DFT results

NaLaCd2Te2S2 in #166; r2SCAN+rVV10; crystal density: 4.84 g cm⁻³; decomposition energy ΔEd (compound minus competing phases): 47 meV/atom; cohesive energy (E_coh): 3.67 eV per atom